Calculated properties

AlN, O replacing N neighboring B replacing Al (O<sub>N</sub>–B<sub>Al</sub>), charge -1, atom: B with 3 N at 1.66 to 1.69 Å and 2 Al at 2.19 to 2.20 Å, part of the defect by r²SCAN ΔSCF (remark: such values missed their lab check, which had only other elements) → core-level B 1s binding-energy shift (relative to B on Al's site at charge 0) -3.17 eV, initial-state part of the B 1s shift (relative to B on Al's site at charge 0) -2.74 eV, final-state (screening) part of the B 1s shift (relative to B on Al's site at charge 0) -0.43 eV
zinc-blende ZnSe (space group F-43m), Ta on Zn's site by DFT (r2SCAN) → distance from the Ta atom to its nearest neighbour, Se (charge +1) 2.54 Å, displacement of the Ta atom from the lattice site (charge +1) 0.04 Å
Cl loss from IrH<sub>2</sub>Cl⁺ to give IrH<sub>2</sub>⁺ in the gas phase by ωB97M-V//ωB97X-D3(BJ) (remark: not checked against measurements) → dissociation energy at 0 K 3.04 eV
OH-terminated amorphous Al<sub>2</sub>O<sub>3</sub> (7.2 OH nm⁻²), bis(tert-butylimido)bis(dimethylamido)molybdenum adsorbed, 2.22 nm² cell, gas at 10 Pa by transition-state theory on optB88-vdW//r²SCAN+rVV10 (remark: not checked against measurements; includes a surface proton's move; one patch of a glass that a learned potential made; the slab has a lower form) → log10 of the equilibrium fractional coverage by the intact molecule, ignoring reactions (250 °C) -4.6
OH-terminated amorphous HfO<sub>2</sub> (6.7 OH nm⁻²), reaction O-[C6H15Si]* + HfCp(NMe2)3 → O-Hf(C5H5)(NMe2)2* + [C6H15Si]NMe2 (HfCp(NMe2)3 = (cyclopentadienyl)tris(dimethylamido)hafnium) at a full inhibitor layer of butyl(dimethylamino)dimethylsilane (bound by SiMe2(nBu)(NMe2) + H* → SiC6H15* + C2H7N; 2.5 per nm²), less one molecule per cell,, 1.19 nm² cell, gas at 10 Pa by transition-state theory on rev-vdW-DF2//r²SCAN+rVV10 (remark: not checked against measurements; from a constrained structure, not a true saddle; one patch of a glass that a learned potential made; the final products' energy is unknown; with estimated vibrations) → log10 of the net rate per site in s⁻¹, ignoring competing reactions (150 °C) -42.0, log10 of the net rate per site in s⁻¹, ignoring competing reactions (250 °C) -35.1, log10 of the net rate per site in s⁻¹, ignoring competing reactions (350 °C) -30.4
gas-phase ion-pair formation e⁻ + c-C4F8O → C4F7O⁺ (SMILES F[C]1OC(F)(F)C(F)(F)C1(F)F) + F⁻ + e⁻, parent molecule: octafluorotetrahydrofuran by PBE0-D3(BJ)//ωB97X-D3(BJ) (remark: not checked against measurements) → thermochemical threshold energy at 0 K 10.10 eV
methylated amorphous SiO<sub>2</sub> as a model for SiOCH, with 2.8 Si–CH<sub>3</sub> nm⁻² and 1.4 OH nm⁻², reaction [C4H9O3P]H* + HfCl4 → [C4H9O3P]HfCl3* + HCl at a full inhibitor layer of butylphosphonic acid (bound by BuPO3H2 + OH* → PC4H10O3* + H2O; 0.7 per nm²), 1.45 nm² cell, gas at 10 Pa by transition-state theory on optB88-vdW//r²SCAN+rVV10 (remark: not checked against measurements; no saddle was found; one patch of a glass that a learned potential made; the products lie above the transition state; the slab may have a lower form; with estimated vibrations) → log10 of the reaction probability per collision (250 °C) 0.0
amorphous indium gallium zinc oxide with an atomic ratio of In:Ga:Zn = 1:4:1, O atom (bonded to 2 Ga and 2 Zn; 3.61 Å from the defect) at interstitial H (charge -1; as H on metal; nearest metals Ga at 1.6 Å, Ga at 2.9 Å, Ga at 3.1 Å, In at 3.2 Å and In at 3.2 Å) by HSE06 on r²SCAN geometries (remark: such values missed their lab check; a learned potential made the glass; usually not the lowest form at this charge; includes a lasting rearrangement of the glass) → quadrupole coupling C_Q of ¹⁷O -2.54 MHz
gas-phase reaction ReO3Me → ReO3 + Me by a collision-limit estimate on ωB97M-V//PBE0-D3(BJ) (remark: not checked against measurements) → log10 of an upper bound on the high-pressure rate constant in s⁻¹ (200 °C) -18.0, log10 of an upper bound on the high-pressure rate constant in s⁻¹ (300 °C) -11.7, log10 of an upper bound on the high-pressure rate constant in s⁻¹ (400 °C) -7.2
gas-phase dissociative electron attachment e⁻ + GeHMeCl → GeMeCl + H⁻ by r²SCAN-D4//ωB97X-D3(BJ) (remark: not checked against measurements) → thermochemical threshold energy at 0 K 1.28 eV
atomic O on O-precovered Rh(211) (16.9 O/nm²), 1.07 nm² cell by optB88-vdW//rev-vdW-DF2 (remark: the same calculation in rev-vdW-DF2 missed its lab check on clean surfaces; the surface itself rearranges; an adsorbed state may be short-lived; the layer has a lower arrangement that the search missed; may include a further rebuilding of the surface; the layer is metastable) → formation energy (against H2O(g) and H2(g)) 1.28 eV, change in adsorption energy from the clean surface (positive if weaker) 1.25 eV
Al2Sc (space group Fd-3m), interstitial Al by DFT (r2SCAN) (remark: a host atom left its site as it relaxed) → relaxation volume (192-site supercell) 24.8 Å³, distance from the defect atom to the nearest Sc atom 2.39 Å
bilayer of H-WSTe (Te-W-S from the bottom) on WSe2 with its upper layer shifted 5/6 of the cell's long diagonal from AbA AbA stacking, sites lettered from the bottom, anions in capitals, strained to a common lattice, AbA BcB is at 1/3 by r²SCAN+rVV10 (remark: not checked against measurements) → energy relative to AbA BcB stacking 36.11 meV per unit cell, interlayer spacing between the facing atomic planes 3.810 Å, electrostatic potential step (vacuum above minus below) -1387.9 mV
H-covered Si(001)-2×1, band of the twist of GeH2 bonded to two Si (mixed with the wag of GeH2 bonded to two Si; 2 modes per cell) at the reacting site before the step H* + H* → H2(g) (with one atom from each of two neighbouring top atoms that aren't dimerised (GeH-H and GeH-H); each site atom also has an outer H), 2.4 nm² cell by DFT (PBEsol) (remark: not checked against measurements) → infrared intensity (per cell, field normal to the surface) 0.0 km/mol
atomic H adsorbed on Ru(0001) precovered with 7.5 H per nm², 1.59 nm² cell by optB88-vdW//rev-vdW-DF2 (remark: the same calculation in rev-vdW-DF2 missed its lab check on clean surfaces) → formation energy (against H2(g)) -0.50 eV
a-WO<sub>3</sub> surface (4.1 OH nm⁻²) representing the native oxide of tungsten, MoOCl4 adsorbed, 1.46 nm² cell by r²SCAN+rVV10 (remark: one patch of a glass that a learned potential made) → change in the cell's dipole moment on adsorption (positive if its positive end points outward) -0.14 e Å, zero-point correction to the adsorption energy 0.02 eV, harmonic entropy of adsorption (250 °C, 1 bar) -175 J/(mol K)